Computed values

solid C8H18Si2 (SMILES C[Si](C)(C)C#C[Si](C)(C)C), molecular solid, space group: P21/c, formula units per primitive cell: 2 by rev-vdW-DF2 (remark: this method missed its lab check on differences between like compounds; melting and decomposition are ignored; a very soft mode may overstate the entropy and pressure; this functional's sublimation energies depend on the pseudopotentials) → log10 vapour pressure (Pa) at -25 °C -0.3
OsOF5 as a crystalline solid, Pna2_1 molecular solid, Z = 4 by r2SCAN-D4//rev-vdW-DF2 (remark: the same calculation in rev-vdW-DF2 missed its lab check on differences between like compounds; melting and decomposition are ignored) → log10 vapour pressure (Pa) at -125 °C -3.3, log10 vapour pressure (Pa) at -75 °C 1.1, log10 vapour pressure (Pa) at -25 °C 3.7, log10 vapour pressure (Pa) at 25 °C 5.4, sublimation temperature at 1 Torr vapor pressure 215 K
solid Fe(C5F5)(C5H5) (C5F5 has SMILES Fc1c(F)c(F)[c-](F)c1F), molecular solid, space group: P21/m, formula units per primitive cell: 2 by r2SCAN-D4//rev-vdW-DF2 (remark: the same calculation in rev-vdW-DF2 missed its lab check on differences between like compounds; melting and decomposition are ignored; this method overstates metal-organics' vapor pressures, on average over tenfold) → log10 vapour pressure (Pa) at 0 °C 1.1, log10 vapour pressure (Pa) at 25 °C 2.3, log10 vapour pressure (Pa) at 50 °C 3.2, log10 vapour pressure (Pa) at 100 °C 4.7, sublimation temperature at 1 Torr vapor pressure 295 K
solid Al(C5H7O3)3 (C5H7O3 has SMILES COC(=O)C=C(C)[O-]), molecular solid, space group: P-1, formula units per primitive cell: 2 by rev-vdW-DF2 (remark: this method missed its lab check on differences between like compounds; melting and decomposition are ignored; this method overstates metal-organics' vapor pressures, on average over tenfold; this functional's sublimation energies depend on the pseudopotentials) → log10 vapour pressure (Pa) at 25 °C -4.1, log10 vapour pressure (Pa) at 75 °C -0.6, log10 vapour pressure (Pa) at 125 °C 2.0, log10 vapour pressure (Pa) at 175 °C 4.0
Al2(NiPr2)2H4 as a crystalline solid, molecular solid, space group: C2/c, formula units per primitive cell: 2 by r2SCAN+rVV10//rev-vdW-DF2 (remark: the same calculation in rev-vdW-DF2 missed its lab check on differences between like compounds; melting and decomposition are ignored) → log10 vapour pressure (Pa) at 125 °C 0.7
solid Cu2(C10H19N2)2 (C10H19N2 has SMILES CC(C)(C)N=C1CCC(C)(C)[N-]1), molecular solid, space group: P21/c, formula units per primitive cell: 2 by r2SCAN+rVV10//rev-vdW-DF2 (remark: the same calculation in rev-vdW-DF2 missed its lab check on differences between like compounds; melting and decomposition are ignored) → log10 vapour pressure (Pa) at 200 °C -0.1
solid Zn4(C5H9O2)4(Et)4 (C5H9O2 has SMILES [O-]CC1CCCO1), molecular solid, space group: I41/a, formula units per primitive cell: 2 by rev-vdW-DF2 (remark: this method missed its lab check on differences between like compounds; melting and decomposition are ignored; this method overstates metal-organics' vapor pressures, on average over tenfold; this functional's sublimation energies depend on the pseudopotentials) → log10 vapour pressure (Pa) at 25 °C -6.5, log10 vapour pressure (Pa) at 175 °C 1.0, log10 vapour pressure (Pa) at 225 °C 2.5, log10 vapour pressure (Pa) at 275 °C 3.7, sublimation temperature at 1 Torr vapor pressure 486 K
solid Cr(C13H15)2 (C13H15 has SMILES CC(C)(C)[c-]1ccc2ccccc21), molecular crystal, space group P21/c, 2 formula units per primitive cell by r2SCAN+rVV10//rev-vdW-DF2 (remark: the same calculation in rev-vdW-DF2 missed its lab check on differences between like compounds; melting and decomposition are ignored) → log10 vapour pressure (Pa) at 25 °C -7.8, log10 vapour pressure (Pa) at 150 °C -0.3, log10 vapour pressure (Pa) at 200 °C 1.5, log10 vapour pressure (Pa) at 250 °C 3.0, sublimation temperature at 1 Torr vapor pressure 491 K
solid Fe(tmeda)(hfac)2, molecular solid, space group: C2/c, formula units per primitive cell: 2 by r2SCAN-D4//rev-vdW-DF2 (remark: the same calculation in rev-vdW-DF2 missed its lab check on differences between like compounds; melting and decomposition are ignored; this method overstates metal-organics' vapor pressures, on average over tenfold; a very soft mode may overstate the entropy and pressure) → log10 vapour pressure (Pa) at 25 °C -1.2, log10 vapour pressure (Pa) at 50 °C 0.4, log10 vapour pressure (Pa) at 100 °C 2.8, log10 vapour pressure (Pa) at 150 °C 4.7, sublimation temperature at 1 Torr vapor pressure 357 K
solid Ag2(thd)2(PEt3)2, molecular solid, space group: P-1, formula units per primitive cell: 2 by r2SCAN+rVV10//rev-vdW-DF2 (remark: the same calculation in rev-vdW-DF2 missed its lab check on differences between like compounds; melting and decomposition are ignored; a very soft mode may overstate the entropy and pressure) → log10 vapour pressure (Pa) at 25 °C -7.6, log10 vapour pressure (Pa) at 125 °C -0.9, log10 vapour pressure (Pa) at 175 °C 1.3, log10 vapour pressure (Pa) at 225 °C 3.0, sublimation temperature at 1 Torr vapor pressure 471 K
solid Au(C12H27P)(C6H9) (C12H27P has SMILES CC(C)(C)P(C(C)(C)C)C(C)(C)C, C6H9 has SMILES [C-]#CC(C)(C)C), Pna2_1 molecular solid, Z = 4 by r2SCAN-D4//rev-vdW-DF2 (remark: the same calculation in rev-vdW-DF2 missed its lab check on differences between like compounds; melting and decomposition are ignored; this method overstates metal-organics' vapor pressures, on average over tenfold; a very soft mode may overstate the entropy and pressure) → log10 vapour pressure (Pa) at 25 °C -5.0, log10 vapour pressure (Pa) at 150 °C 1.7, log10 vapour pressure (Pa) at 200 °C 3.4, log10 vapour pressure (Pa) at 250 °C 4.7, sublimation temperature at 1 Torr vapor pressure 435 K
solid Ru(C5Me5)(CO)2Cl, molecular crystal, space group P-1, 2 formula units per primitive cell, an ordered model of a disordered crystal by PBE0-D4//rev-vdW-DF2 (remark: the same calculation in rev-vdW-DF2 missed its lab check on differences between like compounds; melting and decomposition are ignored; this method overstates metal-organics' vapor pressures, on average over tenfold) → log10 vapour pressure (Pa) at 25 °C -0.3, log10 vapour pressure (Pa) at 75 °C 2.1, log10 vapour pressure (Pa) at 125 °C 3.9, log10 vapour pressure (Pa) at 175 °C 5.3, sublimation temperature at 1 Torr vapor pressure 349 K
solid C16H41N3Si3 (SMILES CC(C)N=C(N(C(C)C)[Si](C)(C)C)N([Si](C)(C)C)[Si](C)(C)C), molecular solid, space group: P-1, formula units per primitive cell: 2 by rev-vdW-DF2 (remark: this method missed its lab check on differences between like compounds; melting and decomposition are ignored; this functional's sublimation energies depend on the pseudopotentials) → log10 vapour pressure (Pa) at 25 °C -3.4, log10 vapour pressure (Pa) at 100 °C 0.6, log10 vapour pressure (Pa) at 150 °C 2.4, log10 vapour pressure (Pa) at 200 °C 3.9, sublimation temperature at 1 Torr vapor pressure 414 K
solid Mg4(OiPr)4(Me)4, molecular crystal, space group P2/c, 2 formula units per primitive cell by PBE0-D4//rev-vdW-DF2 (remark: the same calculation in rev-vdW-DF2 missed its lab check on differences between like compounds; melting and decomposition are ignored; this method overstates metal-organics' vapor pressures, on average over tenfold) → log10 vapour pressure (Pa) at 25 °C -2.3, log10 vapour pressure (Pa) at 125 °C 2.8, log10 vapour pressure (Pa) at 175 °C 4.5, log10 vapour pressure (Pa) at 225 °C 5.9, sublimation temperature at 1 Torr vapor pressure 380 K
Dy(C5H5)2Cl as a crystalline solid, chain structure, space group P212121, 4 formula units per primitive cell by r2SCAN-D4//rev-vdW-DF2 (remark: the same calculation in rev-vdW-DF2 missed its lab check on differences between like compounds; melting and decomposition are ignored; this method overstates metal-organics' vapor pressures, on average over tenfold; a very soft mode may overstate the entropy and pressure) → log10 vapour pressure (Pa) at 25 °C -4.5, log10 vapour pressure (Pa) at 175 °C 2.9, log10 vapour pressure (Pa) at 225 °C 4.3, log10 vapour pressure (Pa) at 275 °C 5.5, sublimation temperature at 1 Torr vapor pressure 426 K
solid Hg(S2CNMe2)2, molecular solid, space group: C2/c, formula units per primitive cell: 2 by rev-vdW-DF2 (remark: this method missed its lab check on differences between like compounds; melting and decomposition are ignored; this method overstates metal-organics' vapor pressures, on average over tenfold; the molecule's bonding changes as it leaves the crystal; a very soft mode may overstate the entropy and pressure; this functional's sublimation energies depend on the pseudopotentials) → log10 vapour pressure (Pa) at 25 °C -8.9, log10 vapour pressure (Pa) at 175 °C 0.3, log10 vapour pressure (Pa) at 225 °C 2.1, log10 vapour pressure (Pa) at 275 °C 3.5, sublimation temperature at 1 Torr vapor pressure 500 K
solid W(C3H6N2)(CO)5 (C3H6N2 has SMILES [C-]1=[NH+]CCN1), molecular solid, space group: P-1, formula units per primitive cell: 2 by PBE0-D4//rev-vdW-DF2 (remark: the same calculation in rev-vdW-DF2 missed its lab check on differences between like compounds; melting and decomposition are ignored; this method overstates metal-organics' vapor pressures, on average over tenfold; a very soft mode may overstate the entropy and pressure) → log10 vapour pressure (Pa) at 75 °C 0.4
solid Os2(C5HF6N2)2(CO)6 (C5HF6N2 has SMILES FC(F)(F)c1cc(C(F)(F)F)[n-]n1), molecular solid, space group: P-421m, formula units per primitive cell: 2 by PBE0-D4//rev-vdW-DF2 (remark: the same calculation in rev-vdW-DF2 missed its lab check on differences between like compounds; melting and decomposition are ignored; this method overstates metal-organics' vapor pressures, on average over tenfold) → log10 vapour pressure (Pa) at 75 °C 1.2, log10 vapour pressure (Pa) at 125 °C 3.3, log10 vapour pressure (Pa) at 175 °C 4.9
solid Ho(O2CtBu)3, chain structure, space group P63/m, an ordered model of a disordered crystal by PBE0-D4//rev-vdW-DF2 (remark: the same calculation in rev-vdW-DF2 missed its lab check on differences between like compounds; melting and decomposition are ignored; this method overstates metal-organics' vapor pressures, on average over tenfold; the volume may be wrong, to judge by measurements; a very soft mode may overstate the entropy and pressure) → log10 vapour pressure (Pa) at 25 °C -21.1, log10 vapour pressure (Pa) at 375 °C 1.5, log10 vapour pressure (Pa) at 425 °C 2.8, log10 vapour pressure (Pa) at 475 °C 4.0, sublimation temperature at 1 Torr vapor pressure 671 K
solid La2(C4H14NSi2)6 (C4H14NSi2 has SMILES C[SiH](C)[N-][SiH](C)C), molecular solid, space group: P-1, formula units per primitive cell: 2 by rev-vdW-DF2 (remark: this method missed its lab check on differences between like compounds; melting and decomposition are ignored; this method overstates metal-organics' vapor pressures, on average over tenfold; this functional's sublimation energies depend on the pseudopotentials) → log10 vapour pressure (Pa) at 25 °C -6.8, log10 vapour pressure (Pa) at 100 °C -0.8, log10 vapour pressure (Pa) at 150 °C 2.0, log10 vapour pressure (Pa) at 200 °C 4.2
solid Pt(cod)(Me)Br, crystallizing as discrete molecules in P212121, with Z = 4 for the primitive cell by rev-vdW-DF2 (remark: this method missed its lab check on differences between like compounds; melting and decomposition are ignored; this method overstates metal-organics' vapor pressures, on average over tenfold; this functional's sublimation energies depend on the pseudopotentials) → log10 vapour pressure (Pa) at 25 °C -3.9, log10 vapour pressure (Pa) at 125 °C 0.9, log10 vapour pressure (Pa) at 175 °C 2.5, log10 vapour pressure (Pa) at 225 °C 3.7, sublimation temperature at 1 Torr vapor pressure 437 K
solid Rh(C5Me5)(cod), molecular solid, P21/c, 4 f.u. per primitive cell, assumed isostructural with the cobalt analogue by r2SCAN-D4//rev-vdW-DF2 (remark: the same calculation in rev-vdW-DF2 missed its lab check on differences between like compounds; melting and decomposition are ignored; this method overstates metal-organics' vapor pressures, on average over tenfold) → log10 vapour pressure (Pa) at 25 °C -0.6
solid Mn(C3HF4)(CO)5 (C3HF4 has SMILES FC(F)=[C-]C(F)F), molecular crystal, space group P21/c, 4 formula units per primitive cell by r2SCAN+rVV10//rev-vdW-DF2 (remark: the same calculation in rev-vdW-DF2 missed its lab check on differences between like compounds; melting and decomposition are ignored) → log10 vapour pressure (Pa) at -50 °C -4.6, log10 vapour pressure (Pa) at 0 °C -0.6, log10 vapour pressure (Pa) at 25 °C 0.9, log10 vapour pressure (Pa) at 50 °C 2.2, sublimation temperature at 1 Torr vapor pressure 321 K
solid Cu(hfa)2, molecular crystal, space group P-1, Z = 1 in the primitive cell by rev-vdW-DF2 (remark: this method missed its lab check on differences between like compounds; melting and decomposition are ignored; this method overstates metal-organics' vapor pressures, on average over tenfold; a very soft mode may overstate the entropy and pressure; this functional's sublimation energies depend on the pseudopotentials) → log10 vapour pressure (Pa) at 0 °C -1.5, log10 vapour pressure (Pa) at 25 °C 0.2, log10 vapour pressure (Pa) at 50 °C 1.6